Computed values

1. AlGaZnO4 in R3m, +1.5% uniaxial strain along [11-20]: PET-OMat-S (machine-learned potential) energy relative to the unstrained cell 0.980 meV/atom, uniaxial stress, positive in tension 1.964 GPa
2. rhombohedral AlGaPAs in R3m, -0.5% biaxial strain in the (11-20) plane: GFN1-xTB (tight binding) energy relative to the unstrained cell 0.448 meV/atom, mean in-plane stress, positive in tension -0.658 GPa
3. InAlSb2 in P3m1, -0.5% biaxial strain in the (0001) plane: RPBE energy relative to the unstrained cell 0.509 meV/atom, mean in-plane stress, positive in tension -0.483 GPa
4. hexagonal ZrCo6SiGe5 in P6mm, +3% biaxial strain in the (0001) plane: MACE-MPA-0 (machine-learned potential) energy relative to the unstrained cell 24.47 meV/atom, mean in-plane stress, positive in tension 9.313 GPa
5. CoPtPdNi in Pm, +0.5% biaxial strain in the (001) plane: PET-OMat-S (machine-learned potential) energy relative to the unstrained cell 0.475 meV/atom, mean in-plane stress, positive in tension 1.129 GPa
6. Sb2SSeTe, two-dimensional structure, +4.5% biaxial strain in its plane: PBE energy relative to the unstrained cell 28.97 meV/atom, mean in-plane stress, positive in tension 3.268 N/m
7. BiNbS2Se2, sheet, +3% biaxial strain in its plane: revPBE energy relative to the unstrained cell 12.74 meV/atom, mean in-plane stress, positive in tension 1.502 N/m
8. cubic perovskite CsCaF3 in Pm-3m, +2.25% shear strain between [110] and [001]: PBE energy relative to the unstrained cell 0.721 meV/atom, shear stress 0.532 GPa
9. monoclinic AlGaSc2N4 in Cm, -1.5% biaxial strain in the (001) plane: PBE energy relative to the unstrained cell 6.108 meV/atom, mean in-plane stress, positive in tension -6.258 GPa
10. 2H-WSe2 in P63/mmc, +2.4% biaxial strain in the (0001) plane, other dimensions held: vdW-DF-C09 energy relative to the unstrained cell 16.25 meV/atom, mean in-plane stress, positive in tension 5.064 GPa
11. hexagonal AlB2N3 in P6_3mc, +1% biaxial strain in the (0001) plane: PBEsol energy relative to the unstrained cell 3.013 meV/atom, mean in-plane stress, positive in tension 6.551 GPa
12. willemite-II silicon nitride, +2% uniaxial strain along [001], other dimensions held: GFN1-xTB (tight binding) energy relative to the unstrained cell 4.017 meV/atom, uniaxial stress, positive in tension 6.120 GPa